DFT results

[HSE06 hybrid DFT] ZrHfGe2 (P21/m, monoclinic), 4/4 SL: energy of formation = -0.82 eV per atom
[r2SCAN meta-GGA] GaAu3Te2Se2 (Fmm2, orthorhombic), 1/1 SL: energy of formation = -0.13 eV per atom